DFT results

r2SCAN+rVV10 run on bare Mo(110) surface, reaction SiH3(NiPr2) → SiH2(NiPr2)* + H* (SiH3(NiPr2) = (diisopropylamino)silane) at a full inhibitor layer of aniline (bound by aniline → C6H6N* + ½ H2; 2.6 per nm²), surface cell area 1.54 nm² (remark: not checked against measurements) finished: transition-state energy referenced to the reactants at infinite separation = 0.82 eV, Ea from the adsorbed state = 1.42 eV
harmonic transition-state theory on optB88-vdW//rev-vdW-DF2 run on the reaction SiF3* → SiF2* + F* on Si-terminated C54-TiSi2(111) (remark: the same calculation in rev-vdW-DF2 missed its lab check on barriers) finished: base-10 logarithm of the forward reaction rate constant in s⁻¹ at 200 °C = 7.6, base-10 logarithm of the forward reaction rate constant in s⁻¹ at 300 °C = 8.5, base-10 logarithm of the forward reaction rate constant in s⁻¹ at 400 °C = 9.1, log10 kb (s⁻¹ per site, unit coverages) at 300 °C = 12.5
LC-ωPBE-D3(BJ)/SMD//B3LYP-D4 run on the aqueous cleavage of the Hf-O bond of Hf(OH)3-OAl(OH)2(H2O) (a cluster model of doped or mixed HfO2) by acid hydrolysis with H3O⁺, 3 further explicit waters, etchant at 1 mol/L, hydrolysis (remark: this method missed its lab check; includes the metal's uptake of water; the metal may hold too few waters; forms with a further bridge, which can be much lower, were left out) finished: ΔG(separated reactants → reactant complex) at 25 °C = -91.0 kJ mol⁻¹, Gibbs energy of the activated complex for hafnium–oxygen bond rupture minus that of the isolated reactants at 25 °C = -42.7 kJ mol⁻¹, product-complex free energy at 25 °C, referenced to the free reactants = -76.1 kJ mol⁻¹
r2SCAN-D4//ωB97X-D3(BJ) run on electron-impact cracking of InH(NH2) gas to InH⁺ + NH2 + 2e⁻ (remark: not checked against measurements) finished: thermodynamic threshold (T = 0 K) = 9.58 eV